Compound  Space group  Case  Method  Remark  Substitution energy [eV]
monoclinic Sc<sub>3</sub>NiZn<sub>2</sub> intermetallic  #12  Pt incorporated on the Ni sublattice, 1 in 4  r2SCAN+rVV10  -  -1.88
RuCu3Al4  P4/mmm  In substituting for Al, 1 in 16  PBEsol  -  1.19
rhombohedral Zn<sub>2</sub>Cd<sub>2</sub>S<sub>3</sub>Te  #160  Se incorporated on the Te sublattice, 1 in 4  r2SCAN  -  -0.85
monoclinic strontium aluminum silicide Sr<sub>3</sub>Al<sub>2</sub>Si<sub>2</sub>  #12  Sn incorporated on the Al sublattice, 1 in 10  r2SCAN+SOC  doubtful: it includes the strain energy of another functional's geometry  -0.20
monoclinic Sr<sub>2</sub>Rh<sub>2</sub>Ga<sub>3</sub> intermetallic  #12  Ni incorporated on the Rh sublattice, 1 in 8  SevenNet-0 (machine-learned potential)  doubtful: it relaxed to a cell whose proportions differ from the given one's by over 8%  0.73
tetragonal Zn<sub>3</sub>Al intermetallic  #139  Ge incorporated on the Al sublattice, 1 in 8  MS0  doubtful: it includes the strain energy of another functional's geometry  0.50
monoclinic zirconium titanium tantalum nitride ZrTi<sub>2</sub>TaN<sub>4</sub>  #10  Pb incorporated on the Zr sublattice, 1 in 4  r2SCAN-L  doubtful: it includes the strain energy of another functional's geometry  7.52
hexagonal Ti<sub>2</sub>Pd<sub>2</sub>InGa intermetallic  #187  Mg incorporated on the Ti sublattice, 1 in 12  SevenNet-l3i5 (machine-learned potential)  -  0.24
ilmenite-type calcium metastannate  -  Sr incorporated on the Ca sublattice, 1 in 6  r2SCAN  -  0.39
thortveitite-type YPS  -  Bi incorporated on the Y sublattice, 1 in 6  HSE06  -  7.04
2H-CrS2  P63/mmc  Al substituting for Cr, 1 in 8  rVV10  -  1.98
NbWSe3Te  P3m1  Br substituting for Te (site 2 of 2), 1 in 6  optB88-vdW  doubtful: it includes the strain energy of another functional's geometry  -0.21